RPBE predicts that a single Cu adatom on fcc Co(100) (remark: the same calculation in r2SCAN+rVV10 missed its lab check on barriers) has a lowest-barrier direction's hop activation energy of 0.389 eV.
r2SCAN+rVV10 gives the reaction Mg-O + H2O → Mg-OH + H-O of one molecule with one Mg-O bond in amorphous-phase MgSiO3 (at one 1.91 Å bond picked for a low transition state, with the attacked Mg bonded to 5 O, and the leaving O to 1 Si and 2 Mg at angles of 88° and 170° to the bond, with the molecule beside it, before it reacts) (remark: a learned potential made the glass; other bonds change too) a net Bader charge of the magnesium atom under attack of 1.72 e, a Bader charge of the leaving oxygen of -1.63 e, a Bader charge of the oxygen from the molecule of -1.36 e and a Bader charge of the transferred hydrogen of 0.66 e.
r2SCAN-D4//ωB97X-D3(BJ) gives the gas-phase dissociation Ga(allyl)Me2 → GaMe2 + allyl (remark: not checked against measurements) a bond dissociation energy at 0 K of 2.30 eV.
optB88-vdW//rev-vdW-DF2 gives the reaction Al(CH3CH(CH2)CH3)2I* → Al(CH3CH(CH2)CH3)I* + CH3CH(CH2)CH3* on Al-terminated θ-CuAl2(001) (remark: the same calculation in rev-vdW-DF2 missed its lab check; an earlier saddle may be higher; no saddle was found on the path) a barrier along the proposed path, relative to the adsorbed reactant of 0.27 eV and a barrier along the proposed path, relative to the gas-phase reactant of -1.56 eV.
HSE06 ΔSCF predicts that a Si atom (bonded to 3 O at 1.62 to 1.66 Å and 1 Si at 2.50 Å; 1.5 Å from the defect's centre; 2.6 Å into the amorphous SiO2 from the interface) at an O vacancy (charge 0; 3.0 Å into the amorphous SiO2 from the interface) in a stack of a-SiO2 on a-InGaZnO4 (remark: atoms' shifts narrowly missed their lab check; one small model of the interface; the frozen core made Si's shifts 12% too large in test molecules) has a core-level shift (CLS) of Si 2p from its mean binding energy inside the pristine (defect-free) amorphous SiO2 of -0.26 eV.
one-shot HSE06 on r2SCAN+rVV10 orbitals and geometries gives an unsupported (100) nanosheet comprising 6 cationic layers of m-ZrO2 (P21/c) (1 × (O → NH) per face per cell, cell area 28 Å²) (remark: this method missed its lab check; sensitive to the arrangement of H; the k-mesh can miss a band edge) an IE from the bulk valence band edge (two-face mean) of 7.07 eV.
rev-vdW-DF2 predicts that SiH2F2 on Si-terminated Mo3Si(110) (remark: this method missed its lab check) has an E_ads (negative if bound) of -1.46 eV and a ΔE_form with HF, SiH4 and H2 gases as the energy reference of -3.93 eV.
scalar-relativistic r2SCAN gives an isolated pair of neutral Zn and Hf atoms (lowest electronic state found, relative to the separate atoms) (remark: not checked against measurements; lacks spin-orbit coupling, which matters here) a pair potential V(r) at r = 1.6 Å of 11.75 eV, a pair potential V(r) at r = 1.8 Å of 5.241 eV, a pair potential V(r) at r = 2 Å of 2.148 eV, a pair potential V(r) at r = 2.2 Å of 0.562 eV, a pair potential V(r) at r = 2.4 Å of -0.146 eV and a pair potential V(r) at r = 2.6 Å of -0.408 eV.
rev-vdW-DF2 gives CH3C(O)CCHC(CCH)CH(CH)CH2 adsorbed on Ru(10-15) a sum of net atomic Bader charges over the adsorbate of -1.79 e, an adsorption-induced work function shift Δφ for a surface area of 1.69 nm² per adsorbate of -0.44 eV and a highest adsorbate normal-mode frequency (harmonic approximation) of 3040 cm^-1.
r2SCAN on r2SCAN+rVV10 geometries predicts that a C atom (in CH3In; bonded to 3 H and In) of reacted InMe3 (split into CH3In (on Rh) and 2 × CH3 (on Rh)) on bare Rh(111) (coverage 1.01 per nm²) (remark: other products may be lower; a charge-transfer final state, so the main line may lie higher) has a C Bader charge (core-hole state, incl. hole charge) of -1.19 e and an adsorbate Bader electron gain in the core-hole state (overstates charge transfer) of 0.87.
r2SCAN+rVV10 gives tetrakis(dimethylamido)zirconium adsorbed on a full inhibitor layer of acetic acid (bound by AcOH → C2H3O2* + ½ H2; 5.6 per nm²) on clean TiN(100) surface (supercell area of 1.78 nm²) (remark: its electronic state is in doubt) a d(Zr_mol···H_inh), shortest of 2.97 Å, a vertical position of the precursor's Zr atom relative to the topmost non-hydrogen atom of the unperturbed layer, positive above of 2.8 Å and a q_Bader of the adsorbed molecule of 0.04 e.
optB88-vdW//rev-vdW-DF2 gives atomic N adsorbed on Mo(110) precovered with 5.3 CN per nm² (1.12 nm² cell) (remark: the same calculation in rev-vdW-DF2 missed its lab check on clean surfaces; the layer rearranges into a higher form than its reference, and a lower one may exist) a formation energy w.r.t. NH3(g) + H2(g) of -0.54 eV and an adsorption energy penalty vs. the clean surface (positive = weaker binding) of 0.47 eV.
RPBE gives L12 Al3Zr (Pm-3m) (remark: not checked against measurements) a squared Drude plasma energy of 43.5 eV².
GGA-PBEsol gives Ta diffusion along the Σ9 (221)[1-10] symmetric tilt grain boundary in fcc Cu (remark: the same calculation in r2SCAN missed its lab check) an activation energy for migration of the Ta–vacancy pair on Cu sites along [1-10] of 1.13 eV and an activation energy for migration of the Ta–vacancy pair on Cu sites along [11-4] of 1.33 eV.
HSE06 (partly with r2SCAN force constants) + T-matrix and Boltzmann transport predicts that Re on Al's site in alpha-Al2O3 (R-3c) (charge +1, 3 unpaired electrons, no free-carrier scattering, 1e20 defects/cm³, averaged over directions) (remark: the same calculation in r2SCAN missed its lab check on dopants that give free carriers; leaves out scattering by the defect's spin or reorientation; may not be converged in the phonon mesh) has a lattice thermal conductivity at room temperature with defect scattering from the mass difference only of 26.6 W m⁻¹ K⁻¹.
r2SCAN meta-GGA predicts that wurtzite GaN with Sc on 41.7% of the cation sites, with the dopants confined to every second basal plane (stress-free, Ga28Sc20N48 cell, single domain) (remark: not checked against measurements) has a C11 of 275 GPa, a C12 of 124 GPa, a C13 of 118 GPa, a C33 of 234 GPa and a C44 of 62 GPa.
scalar-relativistic r2SCAN predicts that an isolated pair of neutral K and Sr atoms (lowest electronic state found, positive if the Sr end is positive) has a dipole moment at R = 0.25 Å of 3.15 D, a dipole moment at R = 0.3 Å of 2.37 D, a dipole moment at R = 0.35 Å of 1.60 D, a dipole moment at R = 0.4 Å of 0.42 D, a dipole moment at R = 0.45 Å of 0.00 D and a dipole moment at R = 0.5 Å of 0.06 D.
optB88-vdW//r2SCAN+rVV10 gives the reaction hexyne → C6H10(HO)* (in which the surface's Si-O bond parts, with what it took from the surface in brackets; hexyne = 3-hexyne) on amorphous SiO2 with 4.1 OH per nm² (1.45 nm² cell) (remark: not checked against measurements; one patch of a glass that a learned potential made; the slab has a lower form) a ΔE_rxn (separated reactants → adsorbed products, surface annealed) of -1.06 eV.
HSE06 on r2SCAN geometries gives an O atom (neighbours Ga at 1.86 Å (which has 3 O), Ga at 2.01 Å (5 O), In at 2.14 Å (6 O), Zn at 2.21 Å (5 O); 3.04 Å from the defect) at an O vacancy (charge +1; the missing O was bonded to 1 In, 2 Ga and 1 Zn; nearest metals Ga at 1.8 Å, In at 2.4 Å, Ga at 2.4 Å, Zn at 2.4 Å and Ga at 3.5 Å) in amorphous InGaZnO_x (In/Ga/Zn molar ratio 1/2/1) (remark: not checked against measurements; a learned potential made the glass; this form is never the stable one in HSE06) a ¹⁷O isotropic hyperfine coupling constant of -42.8 MHz, a smallest-magnitude ¹⁷O A-tensor principal component of -31.5 MHz, a ¹⁷O HFC tensor principal value of intermediate magnitude of -31.7 MHz and a principal ¹⁷O hyperfine coupling constant of largest magnitude of -65.1 MHz.
rev-vdW-DF2 predicts that the reaction Ta(N(CH3)2)5* → Ta(N(CH3)2)4* + N(CH3)2* on N-terminated ε-TaN(10-11) (remark: this method puts whole depositions too far uphill) has a reaction energy E_rxn, non-interacting separate adsorbates of -2.47 eV.
DFT-LDA gives perovskite (SrTiO3)_4 containing 3 substitutional Ba at Sr positions (lowest arrangement found, (001) film at +1% biaxial strain, space group Pmm2) (remark: not checked against measurements; for one orientation of the dopants) an energy of the strained cell relative to the stress-free cell of 6.4 meV per formula unit and a ⟨σ∥⟩ (tension positive) of 1.9 GPa.
r2SCAN meta-GGA gives an O atom (neighbours Ga at 1.94 Å (which has 5 O), Zn at 2.01 Å (4 O), In at 2.12 Å (5 O), In at 2.20 Å (5 O); 3.3 Å from the defect) at interstitial H (charge -1; as H on metal; nearest metals Zn at 1.6 Å, Zn at 1.7 Å, In at 3.2 Å, In at 3.4 Å and Zn at 3.4 Å) in low-density a-InGaZnO4 model with ρ = 5.53 g·cm⁻³ (remark: not checked against measurements; a learned potential made the glass; usually not the lowest form at this charge; without the cell's charged background, about 0.2 eV higher per unit of positive charge; with the core hole its sign may differ) an initial-state O 1s core-level binding energy shift relative to the O average in the defect-free film of -0.05 eV and an initial-state O 1s core-level shift (CLS) from the same atom's binding energy in the pristine structure of 0.36 eV.
r2SCAN+rVV10 predicts that P42/nmc-phase HfO2 whose cation sites are 6.25% Y and whose O sites are 1.56% vacant, the vacancies compensating the dopant (coherent with the (111) plane of the polar phase at -1% biaxial strain, in its own most stable orientation, one SQS supercell (Hf30Y2O63)) (remark: this method missed its lab check; the tetragonal cell is distorted, and is tetragonal only on average) has a tr(ε^S)/3 (static, relative) of 29.6, a zero-frequency out-of-plane permittivity, strain-clamped, with the fourfold axis roughly 55° from the film normal of 28.7, a lowest eigenvalue of the clamped static dielectric tensor of 20.3, a middle principal static relative permittivity at fixed strain of 31.0 and a maximum principal static dielectric constant, strain-clamped of 37.6.
LAK on r2SCAN geometries predicts that Si (Fd-3m) with Te on 0.781% of the Si sites (3.9×10²⁰ cm⁻³) (periodic array of neutral dopants, at the undoped r2SCAN lattice, no spin-orbit coupling) (remark: the same calculation in HSE06 missed its lab check) has a calculated electron-induced band gap change in the pristine host (jellium model, equal carrier density) of -0.004 eV, an optical effective mass of the undoped host with the same number of electrons added in a jellium background of 0.375 mₑ and an unscreened Drude plasma energy with the dopants replaced by jellium at the same free-electron density of 1.69 eV.
GGA-PBEsol predicts that polar orthorhombic (Pca21) ZrO2 with Al on 6.25% of the cation sites, Gd on 6.25% of the cation sites and compensating vacancies on 3.12% of the O sites (stress-free, one quasi-random Zr28Al2Gd2O62 cell) (remark: a more distorted form of the stress-free polar phase is lower) has a tr(ε^S)/3 (static, relative) of 26.6, a static dielectric constant for E ∥ a (long axis), clamped cell of 21.2, a static dielectric constant along b at fixed strain of 28.9 and a static dielectric tensor component ε33 at fixed strain, with 3 along the polar axis c of 29.8.
r2SCAN on r2SCAN+rVV10 geometries gives an unsupported (-111) nanosheet comprising 5 cationic layers of m-Hf0.5Zr0.5O2 (P21/c) (alternating Hf/Zr layers, coverage of 3 H2O per 44 Å² surface cell on each side) (remark: not checked against measurements) an energy with respect to the bulk monoclinic (P21/c) phase and isolated H2O at 0 K of -38.8 meV per cation.
r2SCAN+rVV10 predicts that silicon (111), monolayer hydrogen-terminated (one H per top Si atom), after 5.2 H per nm² are replaced by bromine (cell area 1.15 nm²) has an initial mean Bader charge of surface Si later bonded to 1 added Br of 0.67 e, an average Bader charge on surface Si atoms with 1 added Br, after surface modification of 0.56 e, a mean Si–Si back-bond length before modification, for back bonds that stay intact, surface Si bonded to 1 of the added Br of 2.346 Å and a mean Si–Si back-bond length after modification, intact back bonds of surface Si bonded to 1 added Br of 2.347 Å.
r2SCAN meta-GGA predicts that an O atom (bonded to 2 In and 1 Ga at 1.83 to 2.38 Å) in amorphous In-Ga-Zn oxide (In:Ga:Zn = 5:1:3) (defect-free, quenched sample 2) (remark: such values missed their lab check; a learned potential made the glass) has a ¹⁷O quadrupolar coupling constant C_Q of 4.52 MHz and an EFG asymmetry parameter η of 0.52.
ωB97M-V//r2SCAN+rVV10 predicts that the reaction La(acnac)* + 2 F* → La vacancy + LaF2(acnac)(g) (acnac = 4-iminopent-2-en-2-olate) at a top La atom (originally bonded to 9 F) on LaF3(0001) facet (cell area 1.33 nm²) (remark: not checked against measurements) has a desorption energy of the volatile etch product of 6.27 eV.
scalar-relativistic r2SCAN predicts that an isolated pair of neutral Ga and As atoms (lowest electronic state found, spin-unrestricted) has an expectation value of S² at a separation of 0.25 Å of 2.00, an expectation value of S² at a separation of 0.3 Å of 0.00, an expectation value of S² at a separation of 0.35 Å of 0.00, an expectation value of S² at a separation of 0.4 Å of 0.00, an expectation value of S² at a separation of 0.45 Å of 6.00 and an expectation value of S² at a separation of 0.5 Å of 2.01.
HSE06 ΔSCF on r2SCAN geometries predicts that the O atom (of those within 4 Å) whose 1s level changes most at interstitial H (charge -1) in amorphous In2O3 (remark: not checked against measurements; a learned potential made the glass; without the cell's charged background, about 0.2 eV higher per unit of positive charge; some sites include a lasting rearrangement of the glass; most sites probably have a lower form) has a site-averaged O 1s CLS (16 sites, site BE minus mean O BE in the defect-free film) of -0.34 eV, an O 1s chemical shift with respect to the average O 1s binding energy in the defect-free film, lowest of 16 sites of -0.88 eV, a shift in O 1s core-electron binding energy (ΔCEBE) from the O average of the film without defects, maximum of 16 sites of 0.09 eV, a mean O 1s binding energy of the 6 sites bound to 3 In minus that of all O atoms in the defect-free film of -0.53 eV and a mean O 1s binding energy of the 10 sites bound to 4 In minus that of all O atoms in the defect-free film of -0.23 eV.
B2GP-PLYP-D3(BJ)//ωB97X-D3(BJ) predicts that the gas-phase dissociation AlH(OtBu) → Al(OtBu) + H (remark: not checked against measurements) has a bond dissociation energy at 0 K of 1.40 eV.